First-principles data

rev-vdW-DF2 predicts that the reaction Ru(PhEt)* → Ru(cyclo[C(CH2CH2)CHCHCHCHCH])* + H* on Ru(10-15) precovered with 13.3 O per nm² (1.35 nm² cell, PhEt: ethylbenzene) (remark: this method missed its lab check on clean surfaces' barriers; the layer rearranges into a higher form than its reference, and a lower one may exist; the surface itself rearranges; the search may have missed a lower arrangement of the layer) has a reverse barrier height, E_b,rev, from products at infinite separation on the surface of 0.89 eV.
DFT-r2SCAN gives a freestanding [0001]-oriented nanowire, 2.05 nm in diameter, of MoP (P-6m2) (73 atoms/cell, cell formula Mo37P36, 300 K, I ∥ wire axis) (remark: not checked against measurements; magnetic here, unlike the bulk, perhaps spuriously; functionals differ widely on its moments; its moments gain little, and may vanish with more k-points) a ballistic conductance at E − E_F = -0.2 eV of 18.4 G₀, a ballistic conductance at E − E_F = -0.1 eV of 17.8 G₀, a ballistic conductance at E − E_F = +0.1 eV of 18.2 G₀ and a ballistic conductance at E − E_F = +0.2 eV of 17.8 G₀.
transition-state theory on r2SCAN+rVV10 gives the reaction Si-H + HBr → Si-Br + H2 of one molecule with one Si-H bond in H12Si108 model of a-Si:H with 10% H (one bond of length 1.5 Å picked for a low product, attacked Si linked to 1 H and 3 Si, leaving H linked to 1 Si) (remark: not checked against measurements; a learned potential made the glass; some cells of the glass have a lower form; no tunnelling or back reaction) a log10(r/s⁻¹) for the per-bond rate r at 400 °C and an equilibrium gas pressure of 1 bar of -1.5 and a log10(r/s⁻¹) for the per-bond rate r at 900 °C and an equilibrium gas pressure of 1 bar of 1.8.
HSE06 (relaxed in HSE06) + transition-state theory with r2SCAN prefactors gives interstitial O in amorphous In-Ga-Zn oxide (In:Ga:Zn = 1:2:1) (mean over sites) (remark: a learned potential made the glass; not checked against measurements; it may sooner change its charge at some sites; a lower hop is often missed) a log₁₀ of the minimum-barrier hop rate (per s) of the spare O²⁻ ion, charge -2, at 100 °C of 1.1, a log₁₀ of the minimum-barrier hop rate (per s) of the spare O²⁻ ion, charge -2, at 250 °C of 4.6 and a log₁₀ of the minimum-barrier hop rate (per s) of the spare O²⁻ ion, charge -2, at 400 °C of 6.5.
DFT-HSE06 predicts that a regular O atom near the interface of amorphous Al2O3 on amorphous In3GaZn2O8 (2.0 Å into the amorphous Al2O3 from interface 1, total charge +1, reaction: O-H → H on another O, sought towards the channel's middle) (remark: one path at one site in one model; not checked against measurements) has an E_TS − E_IS of 1.14 eV, a back-reaction barrier, E_b,rev of 1.49 eV and a ΔE_rxn of -0.35 eV.
DFT-HSE06 gives the point defect Co_{i} in diamond cubic Si (Fd-3m) (charge 0, spin 1/2, about D3d symmetry, nucleus: Si with 1 Co at 2.33 Å and 4 Si at 2.33 to 2.43 Å, 2.33 Å from the atom with the most spin, mean of 6 alike) (remark: not HSE06's ground state) a N↑ − N↓ in the atom's Voronoi cell of -0.023 electrons, a s-orbital spin population in the atom's PAW sphere of -0.002 electrons, an integrated p spin density inside the atomic PAW sphere of -0.005 electrons and an integrated d spin density inside the atomic PAW sphere of -0.002 electrons.
rev-vdW-DF2 predicts that an ordered monolayer of the thiol C11H22S (R-SH → RS* + ½ H2, R = undec-10-enyl) on bare Ta(110) (3.72 molecules per nm², 2 per cell) has a no. of gauche bonds in tails of 0 per cell, an average number of bonds to the surface of 4 per molecule and a mean bond length between adsorbate S and surface Ta of 2.60 Å.
RPBE//rev-vdW-DF2 gives the reaction Ir(hfac)(CO)2* + H* → Ir(CO)2* + Hhfac* on Ir(211) (Hhfac: hexafluoroacetylacetone (enol), hfac: hexafluoroacetylacetonate) (remark: this method puts whole depositions too far uphill) a reaction energy at infinite separation of the adsorbed species of -0.63 eV.
HSE06 (relaxed in HSE06) gives interstitial H in amorphous In-Ge oxide (In:Ge = 5:1) (155-atom sample no. 1, Fermi level at the conduction band minimum, against ½H2) (remark: a learned potential made the glass; not checked against measurements) a formation energy at the most stable site in charge state +1 of -1.07 eV, an E_form at the most stable site (q = -1, hydride only for q = -1) of 1.24 eV and a formation energy E_f at the most favorable site for OH with two neighboring trapped electrons at charge -1 of 0.23 eV.
PW6B95-D3(BJ)//ωB97X-D3(BJ) predicts that the reactant complex of the gas-phase oxidative addition Ir(EtCp) + HBr → IrH(EtCp)Br (triplet state) (remark: not checked against measurements; strong spin-orbit coupling is left out) has a H_rel (298 K, separated reactants as zero) of -94.7 kJ/mol.
harmonic transition-state theory on r2SCAN+rVV10//rev-vdW-DF2 gives the Si3H8(a) + F(a) → SiH3SiH2SiH2(a) + HF(a) reaction on the Si-terminated (10-11) slab of hexagonal MoSi2 (remark: the same calculation in rev-vdW-DF2 missed its lab check on barriers; a bond is so stretched that an adsorbate may be little more than its pieces; the surface itself rearranges) a log10 of the reverse rate constant in s⁻¹ at 300 °C, per site at unit coverages of 0.7.
r2SCAN-D4/SMD//B3LYP-D4 predicts that the aqueous cleavage of the Si-O bond of Si(OH)3-OH by acetic acid (with 3 extra explicit water molecules and 1 M etchant, via an associative route) (remark: this method missed its lab check) has a free energy of the adduct intermediate relative to the isolated reactants at 25 °C of 46.3 kJ/mol.
LAK on r2SCAN geometries predicts that an O atom (neighbours Ga at 1.83 Å (which has 4 O), Zn at 1.98 Å (5 O), In at 2.12 Å (5 O); 3.23 Å from the defect) at an O vacancy holding one H (charge 0; as H on metal; the missing O was bonded to 1 In, 1 Ga and 1 Zn; nearest metals In at 1.9 Å, Ga at 1.9 Å, Zn at 2.3 Å, Ga at 3.5 Å and Ga at 3.7 Å) in amorphous In-Ga-Zn oxide (In:Ga:Zn = 1:4:1) (remark: not checked against measurements; a learned potential made the glass; it may ionize in a larger cell; this form is never the stable one in HSE06) has a ¹⁷O a_iso of -62.6 MHz, a smallest-magnitude principal component of the oxygen-17 hyperfine interaction of -56.1 MHz, an intermediate-magnitude principal value of the ¹⁷O hyperfine tensor of -56.4 MHz and a ¹⁷O hyperfine principal value (largest in magnitude) of -75.3 MHz.
DFT-r2SCAN predicts that Sn_Ga substitutional defect in the Ga core of a 60° full dislocation in GaAs (F-43m) (Burgers vector 1/2⟨110⟩, line along ⟨110⟩, glide plane (111), core structure: glide set, with a 5/7 ring and a single period, one defect per 16.0 Å of line) (remark: this method missed its lab check in Si; includes the potential of a charged line, which depends on the cell) has an E_b to the dislocation (E_b > 0 attractive), E_F at midgap, q_core = -1, q_bulk = +1 of 0.39 eV and a dislocation binding energy of the defect with charge +1, positive if attractive of 0.11 eV.
TASK on r2SCAN geometries gives cubic ZnS (F-43m) with Al/(Al+Zn) = 3.12% (8.0×10²⁰ cm⁻³) (periodic neutral impurities, r2SCAN lattice of the undoped host, spin-orbit coupling neglected) (remark: not checked against measurements) a cell volume times rms matrix element of the dopant potential between conduction states separated by 0.58 Å⁻¹ and lying 1.17 eV from the band edge of 18 eV Å³.
r2SCAN ΔSCF on r2SCAN+rVV10 geometries gives an O atom (in C4H10AlO4; bonded to O and C) of the adsorbed product of the step O-AlMe(OiPr)* + O3 → O-AlMe(OCMe2-OOOH)* (earlier: AlMe2(OiPr) monomer binds at O-H and loses Me as CH4) on hydroxylated α-Al2O3(0001) (15.3 bridging OH/nm²) (adsorbate coverage of 0.73 per nm²) (remark: not checked against measurements; the product may have lower forms) an initial-state (IS) contribution to the O 1s core-electron binding energy (CEBE) shift from O bound to another O atom in gaseous O3 of -2.49 eV.
PBE0-D3(BJ)//ωB97X-D3(BJ) gives the gas-phase ligand exchange Sn(N(CH3)2)4 + Si2H6 → SnH(N(CH3)2)3 + CH3N(CH3)SiH2SiH3 (remark: not checked against measurements) an enthalpic barrier at 298 K from infinitely separated reactants along the singlet reaction path of 19.2 kJ/mol.
RPBE//rev-vdW-DF2 predicts that AlH(EtCp) adsorbed on Al-terminated Ni2Al3(10-11) (remark: the same calculation in rev-vdW-DF2 missed its lab check) has a formation energy referenced to solid Al and gas-phase CH4 and H2 of 7.41 eV.
DFT-PBEsol gives Pb-substituted perovskite BaTiO3 (1 Pb on Ba sites per 8 formula units) (space group R3m, zero stress, pseudocubic axes with a ≤ b ≤ c) (remark: not checked against measurements) a lattice constant a of 3.984 Å, a unit-cell edge length b of 3.984 Å, a c-axis length of 3.984 Å, a V_cell/Z of 63.25 Å^3, an average M–X–M angle between connected octahedra of 172.0 degrees and a maximum deviation of the cell angles from 90° of 0.2 degrees.
HSEsol gives Se on O's site in wurtzite ZnO (P63mc) (in its lowest form at each charge) (remark: not checked against measurements) a minimum principal component of the elastic dipole tensor for q = 0 (positive = expansive) of 14.8 eV, an intermediate eigenvalue of the elastic dipole tensor in charge state 0 (positive for lattice expansion) of 14.8 eV and a largest principal value of the elastic dipole tensor in charge state 0 (positive for lattice expansion) of 15.1 eV.
transition-state theory on RPBE//r2SCAN+rVV10 gives the reaction O-BMe2* + O3 → O-BMe(OOOMe)* (oxidant's insertion; following O-H* + BMe3 → O-BMe2* + CH4; the grafted B is bonded to one O of the surface) on α-cristobalite SiO2(101) with 4.9 Q3 silanols (single Si-OH) per nm² (1.63 nm² surface cell) (remark: not checked against measurements; a barrierless path may exist; a lower path may exist; one determinant describes ozone poorly; other bonds change too) a log10 of the number of barrier crossings per second per free site from the gas at 1 Torr, 100 °C of -3.4, a log10 of the number of barrier crossings per second per free site from the gas at 1 Torr, 200 °C of -2.3, a log10 of the number of barrier crossings per second per free site from the gas at 1 Torr, 300 °C of -1.6 and a log10 of the number of barrier crossings per second per free site from the gas at 1 Torr, 400 °C of -1.0.
r2SCAN ΔSCF on r2SCAN+rVV10 geometries gives a Cl atom (in Cl3Ti; bonded to Ti, and to Ga of the surface; one of 2 alike) of the adsorbed product of the step TiCl4 → TiCl3* + Cl* on clean (010) surface of β-Ga2O3 (adsorbate coverage of 0.73 per nm²) (remark: not checked against measurements; the surface is metastable, as it has a lower form; the product may have lower forms) a chemical shift ΔE_b of the chlorine 2p3/2 binding energy relative to chlorine bonded to titanium in TiCl4 vapour of -0.85 eV, a ΔBE_initial(Cl 2p3/2) vs. Cl bonded to Ti in TiCl4(g) of 0.17 eV and a final-state term of ΔBE(Cl 2p3/2) vs. gas-phase TiCl4 (reference Cl bonded to Ti) of -1.02 eV.
harmonic transition-state theory on RPBE//rev-vdW-DF2 gives (CH3)3CNH2(ad) → CH3C(CH2)(CH3)NH2(ad) + H(ad) on Cp/Rh(111) (Cp precoverage 1.9 × 10¹⁴ cm⁻²) (surface cell area 1.57 nm²) (remark: any barrier to entering the layer is left out; may be too fast, as any rise to the separated fragments isn't counted) a decadic logarithm of the reactive sticking coefficient at 300 °C in the absence of blocking by the layer of -14.7.
HSE06 on r2SCAN geometries gives an In atom (bonded to 6 O; 2.74 Å from the defect) at an O vacancy holding two H (charge +2; as one H on metal and a hydroxyl; the missing O was bonded to 1 Ga and 2 Zn; nearest metals Ga at 1.9 Å, Zn at 2.0 Å, Zn at 2.5 Å, Ga at 3.3 Å and Zn at 3.4 Å) in amorphous In-Ga-Zn-O (In:Ga:Zn = 1:1:2) (remark: such values missed their lab check, which had only other elements; a learned potential made the glass) a ¹¹⁵In NMR quadrupolar coupling parameter C_Q of 221 MHz.